Computed values

With r2SCAN ΔSCF on r2SCAN+rVV10 geometries, we obtain for the 2×1-reconstructed Si(100) slab with both atoms of every dimer singly Cl-terminated a Si 2p3/2 core-level binding energy of an interior atom about 6 Å below the surface (relative to vacuum, calibrated against one experimental peak) of 104.93 eV.
Calculations on a surface Si atom (bonded to 4 Co and 3 Si, and to W of the adsorbate; 1.6 Å below the adsorbate-free surface's top heavy atom) beside reacted WCl5 (split into Cl2W (on Co and Si), 2 × Cl (on Si) and Cl (on Co and Si)) on adsorbate-free CoSi₂(111) cut to expose an intact Si-Co-Si sandwich layer (surface concentration Γ = 0.91 nm⁻²) with RPBE ΔSCF on r2SCAN+rVV10 geometries (remark: its lab check passed, but had no case like this; other products may be lower) yield a BE(Si 2p3/2) relative to the Fermi edge with single-line experimental calibration of 99.44 eV and an E_B(Si 2p3/2) − E_B(substrate Si 2p3/2) of -0.06 eV.